First-principles data

Task: estimate the PBEsol + Boltzmann transport with a constant mean free path result for β-Ta2N (r2SCAN structure) (remark: not checked against measurements).
Answer: three-axis average of the transverse orbital MR at a field-mean free path product of 100 T nm 0.47 %, three-axis average of the transverse orbital MR at a field-mean free path product of 1000 T nm 23 %, longitudinal orbital MR ratio [ρ(B) − ρ(0)]/ρ(0) at Bℓ = 100 T nm, three-axis mean 0.18 % and longitudinal orbital MR ratio [ρ(B) − ρ(0)]/ρ(0) at Bℓ = 1000 T nm, three-axis mean 9.5 %

Task: estimate the r²SCAN + Boltzmann transport with a constant mean free path result for calcium silicide (Ca5Si3) (I4/mcm, tetragonal) (r2SCAN structure) (remark: not checked against measurements; the structure isn't fully relaxed).
Answer: three-axis average of the transverse orbital MR at a field-mean free path product of 100 T nm 2.6 %, three-axis average of the transverse orbital MR at a field-mean free path product of 1000 T nm 110 %, longitudinal orbital MR ratio [ρ(B) − ρ(0)]/ρ(0) at Bℓ = 100 T nm, three-axis mean 0.62 % and longitudinal orbital MR ratio [ρ(B) − ρ(0)]/ρ(0) at Bℓ = 1000 T nm, three-axis mean 7.2 %

Task: estimate the PBEsol + Boltzmann transport with a constant mean free path result for BaPdSn3 (I4mm) (r2SCAN structure) (remark: not checked against measurements).
Answer: three-axis average of the transverse orbital MR at a field-mean free path product of 100 T nm 2.3 %, three-axis average of the transverse orbital MR at a field-mean free path product of 1000 T nm 57 %, longitudinal orbital MR ratio [ρ(B) − ρ(0)]/ρ(0) at Bℓ = 100 T nm, three-axis mean 1.4 % and longitudinal orbital MR ratio [ρ(B) − ρ(0)]/ρ(0) at Bℓ = 1000 T nm, three-axis mean 23 %

Q: What does HSE06 + Boltzmann transport with a constant mean free path give for CaHg3 intermetallic (P63/mmc, hexagonal) (r2SCAN structure) (remark: not checked against measurements)?
A: The three-axis average of the transverse orbital MR at a field-mean free path product of 100 T nm is 4.7 %, the three-axis average of the transverse orbital MR at a field-mean free path product of 1000 T nm is 80 %, the longitudinal orbital MR ratio [ρ(B) − ρ(0)]/ρ(0) at Bℓ = 100 T nm, three-axis mean is 2.6 % and the longitudinal orbital MR ratio [ρ(B) − ρ(0)]/ρ(0) at Bℓ = 1000 T nm, three-axis mean is 38 %.

Q: What does r²SCAN + spin-orbit coupling + Boltzmann transport with a constant mean free path give for CaIn2 intermetallic (P63/mmc, hexagonal) (r2SCAN structure) (remark: not checked against measurements)?
A: The three-axis average of the transverse orbital MR at a field-mean free path product of 100 T nm is 1.6 %, the three-axis average of the transverse orbital MR at a field-mean free path product of 1000 T nm is 92 %, the longitudinal orbital MR ratio [ρ(B) − ρ(0)]/ρ(0) at Bℓ = 100 T nm, three-axis mean is 0.20 % and the longitudinal orbital MR ratio [ρ(B) − ρ(0)]/ρ(0) at Bℓ = 1000 T nm, three-axis mean is 5.0 %.

Q: What does r²SCAN + spin-orbit coupling + Boltzmann transport with a constant mean free path give for YPt2In intermetallic (P63/mmc, hexagonal) (r2SCAN structure) (remark: not checked against measurements)?
A: The three-axis average of the transverse orbital MR at a field-mean free path product of 100 T nm is 1.3 %, the three-axis average of the transverse orbital MR at a field-mean free path product of 1000 T nm is 36 %, the longitudinal orbital MR ratio [ρ(B) − ρ(0)]/ρ(0) at Bℓ = 100 T nm, three-axis mean is 0.47 % and the longitudinal orbital MR ratio [ρ(B) − ρ(0)]/ρ(0) at Bℓ = 1000 T nm, three-axis mean is 11 %.

Q: What does r²SCAN + spin-orbit coupling + Boltzmann transport with a constant mean free path give for α′-Ag3In (Pm-3m, cubic) (r2SCAN structure) (remark: not checked against measurements)?
A: The three-axis average of the transverse orbital MR at a field-mean free path product of 100 T nm is 1.4 %, the three-axis average of the transverse orbital MR at a field-mean free path product of 1000 T nm is 38 %, the longitudinal orbital MR ratio [ρ(B) − ρ(0)]/ρ(0) at Bℓ = 100 T nm, three-axis mean is 1.0 % and the longitudinal orbital MR ratio [ρ(B) − ρ(0)]/ρ(0) at Bℓ = 1000 T nm, three-axis mean is 25 %.

Q: What does HSE06 + Boltzmann transport with a constant mean free path give for Sc3TlC (Pm-3m) (r2SCAN structure) (remark: not checked against measurements; its Fermi surface is small, so slight doping could change this greatly)?
A: The three-axis average of the transverse orbital MR at a field-mean free path product of 100 T nm is 6.8 %, the three-axis average of the transverse orbital MR at a field-mean free path product of 1000 T nm is 260 %, the longitudinal orbital MR ratio [ρ(B) − ρ(0)]/ρ(0) at Bℓ = 100 T nm, three-axis mean is 1.6 % and the longitudinal orbital MR ratio [ρ(B) − ρ(0)]/ρ(0) at Bℓ = 1000 T nm, three-axis mean is 12 %.

Task: estimate the HSE06 + Boltzmann transport with a constant mean free path result for yttrium osmium boride (YOsB4) (Pbam, orthorhombic) (r2SCAN structure, axes c < a < b) (remark: not checked against measurements).
Answer: three-axis average of the transverse orbital MR at a field-mean free path product of 100 T nm 1.7 %, three-axis average of the transverse orbital MR at a field-mean free path product of 1000 T nm 51 %, longitudinal orbital MR ratio [ρ(B) − ρ(0)]/ρ(0) at Bℓ = 100 T nm, three-axis mean 0.61 % and longitudinal orbital MR ratio [ρ(B) − ρ(0)]/ρ(0) at Bℓ = 1000 T nm, three-axis mean 11 %

Q: What does LAK + Boltzmann transport with a constant mean free path give for ε-Cu3Sn (Pmmn, orthorhombic) (r2SCAN structure, axes a < c < b) (remark: not checked against measurements)?
A: The three-axis average of the transverse orbital MR at a field-mean free path product of 100 T nm is 2.5 %, the three-axis average of the transverse orbital MR at a field-mean free path product of 1000 T nm is 47 %, the longitudinal orbital MR ratio [ρ(B) − ρ(0)]/ρ(0) at Bℓ = 100 T nm, three-axis mean is 1.1 % and the longitudinal orbital MR ratio [ρ(B) − ρ(0)]/ρ(0) at Bℓ = 1000 T nm, three-axis mean is 22 %.

Task: estimate the HSE06 + Boltzmann transport with a constant mean free path result for pyrite-type RhSe2 (r2SCAN structure) (remark: not checked against measurements).
Answer: three-axis average of the transverse orbital MR at a field-mean free path product of 100 T nm 2.2 %, three-axis average of the transverse orbital MR at a field-mean free path product of 1000 T nm 38 %, longitudinal orbital MR ratio [ρ(B) − ρ(0)]/ρ(0) at Bℓ = 100 T nm, three-axis mean 1.0 % and longitudinal orbital MR ratio [ρ(B) − ρ(0)]/ρ(0) at Bℓ = 1000 T nm, three-axis mean 20 %

Q: What does LAK + Boltzmann transport with a constant mean free path give for Y5Ir2 intermetallic (C2/c, monoclinic) (r2SCAN structure, axes b < c < a) (remark: not checked against measurements)?
A: The three-axis average of the transverse orbital MR at a field-mean free path product of 100 T nm is 5.1 %, the three-axis average of the transverse orbital MR at a field-mean free path product of 1000 T nm is 110 %, the longitudinal orbital MR ratio [ρ(B) − ρ(0)]/ρ(0) at Bℓ = 100 T nm, three-axis mean is 2.5 % and the longitudinal orbital MR ratio [ρ(B) − ρ(0)]/ρ(0) at Bℓ = 1000 T nm, three-axis mean is 38 %.

Q: What does r²SCAN + spin-orbit coupling + Boltzmann transport with a constant mean free path give for Rh2Ga9 (Pc) (r2SCAN structure, axes b < a < c) (remark: not checked against measurements)?
A: The three-axis average of the transverse orbital MR at a field-mean free path product of 100 T nm is 3.2 %, the three-axis average of the transverse orbital MR at a field-mean free path product of 1000 T nm is 67 %, the longitudinal orbital MR ratio [ρ(B) − ρ(0)]/ρ(0) at Bℓ = 100 T nm, three-axis mean is 1.4 % and the longitudinal orbital MR ratio [ρ(B) − ρ(0)]/ρ(0) at Bℓ = 1000 T nm, three-axis mean is 25 %.

Q: What does HSE06 + Boltzmann transport with a constant mean free path give for Sc3PbC (Pm-3m) (r2SCAN structure) (remark: not checked against measurements)?
A: The three-axis average of the transverse orbital MR at a field-mean free path product of 100 T nm is 0.25 %, the three-axis average of the transverse orbital MR at a field-mean free path product of 1000 T nm is 12 %, the longitudinal orbital MR ratio [ρ(B) − ρ(0)]/ρ(0) at Bℓ = 100 T nm, three-axis mean is 0.052 % and the longitudinal orbital MR ratio [ρ(B) − ρ(0)]/ρ(0) at Bℓ = 1000 T nm, three-axis mean is 1.3 %.

Q: What does r²SCAN + Boltzmann transport with a constant mean free path give for YAgPb intermetallic (P-62m, hexagonal) (r2SCAN structure) (remark: not checked against measurements)?
A: The three-axis average of the transverse orbital MR at a field-mean free path product of 100 T nm is 3.9 %, the three-axis average of the transverse orbital MR at a field-mean free path product of 1000 T nm is 120 %, the longitudinal orbital MR ratio [ρ(B) − ρ(0)]/ρ(0) at Bℓ = 100 T nm, three-axis mean is 1.1 % and the longitudinal orbital MR ratio [ρ(B) − ρ(0)]/ρ(0) at Bℓ = 1000 T nm, three-axis mean is 18 %.

Task: estimate the LAK + Boltzmann transport with a constant mean free path result for MgNi2-type NbZn2 (r2SCAN structure) (remark: not checked against measurements).
Answer: three-axis average of the transverse orbital MR at a field-mean free path product of 100 T nm 2.3 %, three-axis average of the transverse orbital MR at a field-mean free path product of 1000 T nm 61 %, longitudinal orbital MR ratio [ρ(B) − ρ(0)]/ρ(0) at Bℓ = 100 T nm, three-axis mean 0.60 % and longitudinal orbital MR ratio [ρ(B) − ρ(0)]/ρ(0) at Bℓ = 1000 T nm, three-axis mean 10 %

Q: What does r²SCAN + spin-orbit coupling + Boltzmann transport with a constant mean free path give for titanium ruthenium germanide (TiRuGe) (Ima2, orthorhombic) (r2SCAN structure, axes c < a < b) (remark: not checked against measurements)?
A: The three-axis average of the transverse orbital MR at a field-mean free path product of 100 T nm is 1.6 %, the three-axis average of the transverse orbital MR at a field-mean free path product of 1000 T nm is 41 %, the longitudinal orbital MR ratio [ρ(B) − ρ(0)]/ρ(0) at Bℓ = 100 T nm, three-axis mean is 0.55 % and the longitudinal orbital MR ratio [ρ(B) − ρ(0)]/ρ(0) at Bℓ = 1000 T nm, three-axis mean is 9.8 %.

Q: What does LAK + Boltzmann transport with a constant mean free path give for C14 WBe2 (r2SCAN structure) (remark: not checked against measurements)?
A: The three-axis average of the transverse orbital MR at a field-mean free path product of 100 T nm is 3.0 %, the three-axis average of the transverse orbital MR at a field-mean free path product of 1000 T nm is 88 %, the longitudinal orbital MR ratio [ρ(B) − ρ(0)]/ρ(0) at Bℓ = 100 T nm, three-axis mean is 1.8 % and the longitudinal orbital MR ratio [ρ(B) − ρ(0)]/ρ(0) at Bℓ = 1000 T nm, three-axis mean is 38 %.

Q: What does LAK + Boltzmann transport with a constant mean free path give for LaAu intermetallic (Pnma, orthorhombic) (r2SCAN structure, axes b < c < a) (remark: not checked against measurements)?
A: The three-axis average of the transverse orbital MR at a field-mean free path product of 100 T nm is 4.7 %, the three-axis average of the transverse orbital MR at a field-mean free path product of 1000 T nm is 110 %, the longitudinal orbital MR ratio [ρ(B) − ρ(0)]/ρ(0) at Bℓ = 100 T nm, three-axis mean is 2.0 % and the longitudinal orbital MR ratio [ρ(B) − ρ(0)]/ρ(0) at Bℓ = 1000 T nm, three-axis mean is 28 %.

Task: estimate the r²SCAN + Boltzmann transport with a constant mean free path result for niobium nickel telluride (NbNiTe5) (Cmcm, orthorhombic) (r2SCAN structure, axes a < b < c) (remark: not checked against measurements; without dispersion, so weakly bound layers or chains may lie too far apart).
Answer: three-axis average of the transverse orbital MR at a field-mean free path product of 100 T nm 2.7 %, three-axis average of the transverse orbital MR at a field-mean free path product of 1000 T nm 68 %, longitudinal orbital MR ratio [ρ(B) − ρ(0)]/ρ(0) at Bℓ = 100 T nm, three-axis mean 0.86 % and longitudinal orbital MR ratio [ρ(B) − ρ(0)]/ρ(0) at Bℓ = 1000 T nm, three-axis mean 11 %

Task: estimate the LAK + Boltzmann transport with a constant mean free path result for lanthanum vanadium nitride (La3V2N6) (I4/mmm, tetragonal) (r2SCAN structure) (remark: not checked against measurements).
Answer: three-axis average of the transverse orbital MR at a field-mean free path product of 100 T nm 1.1 %, three-axis average of the transverse orbital MR at a field-mean free path product of 1000 T nm 39 %, longitudinal orbital MR ratio [ρ(B) − ρ(0)]/ρ(0) at Bℓ = 100 T nm, three-axis mean 0.53 % and longitudinal orbital MR ratio [ρ(B) − ρ(0)]/ρ(0) at Bℓ = 1000 T nm, three-axis mean 10 %

Task: estimate the r²SCAN + Boltzmann transport with a constant mean free path result for NaCl-type ScS (r2SCAN structure) (remark: not checked against measurements).
Answer: three-axis average of the transverse orbital MR at a field-mean free path product of 100 T nm 0.76 %, three-axis average of the transverse orbital MR at a field-mean free path product of 1000 T nm 11 %, longitudinal orbital MR ratio [ρ(B) − ρ(0)]/ρ(0) at Bℓ = 100 T nm, three-axis mean 0.49 % and longitudinal orbital MR ratio [ρ(B) − ρ(0)]/ρ(0) at Bℓ = 1000 T nm, three-axis mean 3.8 %

Task: estimate the r²SCAN + spin-orbit coupling + Boltzmann transport with a constant mean free path result for Li2MgIn intermetallic (Fm-3m, cubic) (r2SCAN structure) (remark: not checked against measurements).
Answer: three-axis average of the transverse orbital MR at a field-mean free path product of 100 T nm 0.66 %, three-axis average of the transverse orbital MR at a field-mean free path product of 1000 T nm 27 %, longitudinal orbital MR ratio [ρ(B) − ρ(0)]/ρ(0) at Bℓ = 100 T nm, three-axis mean 0.36 % and longitudinal orbital MR ratio [ρ(B) − ρ(0)]/ρ(0) at Bℓ = 1000 T nm, three-axis mean 15 %

Task: estimate the LAK + Boltzmann transport with a constant mean free path result for LuPdSn intermetallic (P-62m, hexagonal) (r2SCAN structure) (remark: not checked against measurements).
Answer: three-axis average of the transverse orbital MR at a field-mean free path product of 100 T nm 1.3 %, three-axis average of the transverse orbital MR at a field-mean free path product of 1000 T nm 34 %, longitudinal orbital MR ratio [ρ(B) − ρ(0)]/ρ(0) at Bℓ = 100 T nm, three-axis mean 0.62 % and longitudinal orbital MR ratio [ρ(B) − ρ(0)]/ρ(0) at Bℓ = 1000 T nm, three-axis mean 14 %